Within RPBE//rev-vdW-DF2, the reaction SiH3N(CH3)2* → SiH2N(CH3)2* + H* on Si-terminated IrSi(011) (axes b < a < c) precovered with 7.6 Si per nm² (1.57 nm² cell) (remark: the clean surface's value is doubtful) is found to have a ΔΔE_TS (covered − clean, each vs. gas phase) of 0.52 eV.

the decomposition of *(CH3)2NNH2 to *N(CH3)2 and *NH2 on NH-modified Mo(110) (NH coverage 10.7 nm⁻²) (1.12 nm² cell) was studied in optB88-vdW//rev-vdW-DF2 (remark: the same calculation in rev-vdW-DF2 missed its lab check on clean surfaces' barriers; it binds differently on the clean surface; further bonds break past the saddle), where its ΔΔE_TS (covered − clean, each vs. gas phase) equals 1.50 eV.

the reaction Ru(C6H6)(chd)* → Ru(cyclo[CH2CHCHCHCHCH])(C6H6)* + H* on Ru(10-15) precovered with 5.9 NH per nm² (1.69 nm² cell, chd: 1,3-cyclohexadiene) was studied in optB88-vdW//rev-vdW-DF2 (remark: the same calculation in rev-vdW-DF2 missed its lab check on clean surfaces' barriers; the barrier may be far too high, as the path may not begin at the reactant's lowest pose; the layer rearranges into a higher form than its reference, and a lower one may exist; the search may have missed a lower arrangement of the layer; DFT didn't follow the whole path; the clean surface's value is doubtful), where its ΔΔE_TS (covered − clean, each vs. gas phase) equals 2.29 eV.

CoH(PF3)4(ad) → Co(PF3)4(ad) + H(ad) on Co/Si-terminated CoSi(100) precovered with 6.4 × 10¹⁴ Cl atoms/cm² (1.56 nm² cell) was studied in RPBE//rev-vdW-DF2 (remark: the clean surface's value is doubtful), where its ΔΔE_TS (covered − clean, each vs. gas phase) equals 1.66 eV.

Within r²SCAN+rVV10//rev-vdW-DF2, the reaction N2H4* → 2 NH2* on Ir(211) precovered with 1.6 (MeCp) per nm² (1.82 nm² cell) (remark: the same calculation in rev-vdW-DF2 missed its lab check on clean surfaces' barriers; the clean surface's cell may differ in width) is found to have a ΔΔE_TS (covered − clean, each vs. gas phase) of 0.44 eV.

the reaction Sc(Me-amd)Cp2* → ScCp2* + Me-amd* on Al/Sc-terminated Al3Sc(111) precovered with 6.9 CH3 per nm² (2.03 nm² cell, Me-amd: N,N'-dimethylacetamidinate) was studied in optB88-vdW//rev-vdW-DF2 (remark: the same calculation in rev-vdW-DF2 missed its lab check on clean surfaces' barriers; the layer rearranges into a higher form than its reference, and a lower one may exist; DFT didn't follow the whole path; it binds differently on the clean surface; the clean surface's value is doubtful), where its ΔΔE_TS (covered − clean, each vs. gas phase) equals 2.93 eV.

Within RPBE//rev-vdW-DF2, SiH3N(CH3)2* → N(CH3)2* + SiH3* on Si-terminated TaSi2(10-12) with 7.9 CH3 nm⁻² preadsorbed (1.53 nm² cell) (remark: the layer has a lower arrangement that the search missed; the saddle has no imaginary mode on a rigid slab; the surface itself rearranges; the layer rearranges into a higher form than its reference, and a lower one may exist; it binds differently on the clean surface) is found to have a ΔΔE_TS (covered − clean, each vs. gas phase) of 3.08 eV.

Within RPBE//rev-vdW-DF2, the reaction Ti(N(CH3)2)2Cl2* → Ti(CH3NCH2)(N(CH3)2)Cl2* + H* on Al-terminated Al3Ti(110) precovered with 7.1 CH3 per nm² (1.4 nm² cell) (remark: the layer has a lower arrangement that the search missed; the program warned about an electronic state; the search may have missed a lower arrangement of the layer; the layer is metastable; it binds differently on the clean surface) is found to have a ΔΔE_TS (covered − clean, each vs. gas phase) of 1.75 eV.